Calculated properties

harmonic transition-state theory on RPBE//rev-vdW-DF2 predicts that the reaction Ru(Me-amd)2(CO)2* → Ru(Me-amd)(CO)2* + Me-amd* on Ru(10-15) precovered with 11.8 H per nm² (1.69 nm² cell, Me-amd: N,N'-dimethylacetamidinate) (remark: the barrier may be far too high, as the path may not begin at the reactant's lowest pose; the saddle has no imaginary mode on a rigid slab; any barrier to entering the layer is left out; may be too fast, as any rise to the separated fragments isn't counted) has a log10(reaction probability per collision from the gas) at 300 °C, site blocking by the layer ignored of -17.1.